| Compound | Symmetry | System | Functional | Lowest optical phonon frequency at Γ (imaginary shown as negative) [cm⁻¹] |
|---|---|---|---|---|
| tetragonal BGaS4Sr | P4/nbm | - | MACE-MPA-0 (machine-learned potential) | 52.20 |
| tetragonal Ir2RhV | P4/mmm | (110) biaxial strain, ε = -1% | DFT (r2SCAN) | 122.1 |
| CuAu-ordered CuInS2 | - | - | hybrid DFT (HSE06) | 68.62 |
| tetragonal AlF4Tl | P4/mmm | - | hybrid DFT (HSE06) | 19.53 |